Computed values

formula & system & functional & remark & result \\
\hline
V_O near the a-Al$_{2}$O$_{3}$/a-SiO$_{2}$ interface & site in the amorphous Al$_{2}$O$_{3}$ film, 4.1 Å off interface 2, CN = 3 (Al) & TASK & one site in one model; a metastable level in HSE06; includes a wider rearrangement of the stack; the carrier is trapped on other atoms nearby; not converged with the cell's size; an unsure charge correction; a lower structure may be missing; the same calculation in HSE06 missed its lab check & transition level above valence band of amorphous Al2O3 (+2/+1) 3.30 eV \\
Ga vacancy near the interface of Al2O3 on GaN(0001) & 0.8 Å into GaN from interface 1, Ga-polarity (0001) face of GaN touching Al$_{2}$O$_{3}$, 3 bonds to N and 1 to O & HSE06 & one site in one model; the defect moves or rebonds away from this site; includes a wider rearrangement of the stack; not converged with the cell's size; this method missed its lab check & transition level above valence band of amorphous Al2O3 (+3/+2) 1.98 eV; transition level below conduction band of amorphous Al2O3 (+3/+2) 3.45 eV; transition level above valence band of GaN (+2/-2) 1.67 eV; transition level below conduction band of GaN (+2/-2) 1.54 eV; transition level above valence band of amorphous Al2O3 (+2/-2) 2.09 eV; transition level below conduction band of amorphous Al2O3 (+2/-2) 3.35 eV \\